Simulation summary

Compound, Symmetry, System, expt., Method, Remark, WF [eV]
manganese aluminium boride MAB phase, Cmmm, "(100) facet, 7.2 Å thin film", -, DFT-PBEsol, -, 4.6
calcium magnesium silicide (CaMgSi), -, "film with its surfaces parallel to the (112̄0) planes, around 9 Å in thickness, indices relative to the ordered structure's axes", -, DFT-PBE, -, 3.8
bismuth arsenide (BiAs), -, "film with its surfaces parallel to the (100) planes, about 11 Å thick, with antimony in place of the outermost arsenic", -, PBE+D3(BJ), -, 4.0
tetragonal dinickel boride (Ni₂B), I4/mcm, "(101) facet, 4.8 Å thin film", -, DFT-PBEsol, -, 5.1
Li5In4, -, "(0001) film, about 9 Å thick ({111} on the underlying cubic axes), with Zn for the outermost Li", -, DFT (LDA), -, 4.6
TaPtS₄, -, atomically thin sheet, -, DFT-r2SCAN, -, 5.2
4H-Ag, P63/mmc, "(0001) surface, 16.9 Å film", "Ag (phase not stated): work function = 4.26 eV (polycrystal, not well substantiated, photoelectric)", DFT-PBE, -, 4.4
In, Fm-3m, "(110) surface, 10.1 Å film", In (I4/mmm): work function = 4.16 eV, DFT-PBE, -, 3.8
Ru2P, Fm-3m, "(111) surface, 6.3 Å film", -, vdW-DF, -, 4.3
rhombohedral AgCuAl, R3m, "(112̄0) facet, 5.7 Å thin film", -, DFT-PBE, -, 4.1
CoFe, P21/m, "(010) surface, 8.0 Å film", -, DFT-PBEsol, -, 4.7
ScSbSe2Te, R3m, "sheet, 2 layers", -, rev-vdW-DF2, doubtful, 6.3